DFT results

Formula	Theory	Remark	Result
Ti5Si3 contact to Si (110), with Te segregation	r2SCAN with HSE06 band edges	this method failed its lab check	electron barrier 0.22 eV; hole barrier 0.90 eV
VAu2 contact to ZnO (000-1)	DFT-r2SCAN	-	interface energy 0.97 J/m²
Lu2Si2O7 (110) on cubic ZnS (110)	r2SCAN+rVV10	-	work of separation 0.60 J/m²; shortest distance across 2.08 Å; interface dipole -0.70 eV
KLaS2 (10-14) on CdSnAs2 (110)	r2SCAN+rVV10	-	work of separation 0.51 J/m²; shortest distance across 2.58 Å; interface dipole -1.50 eV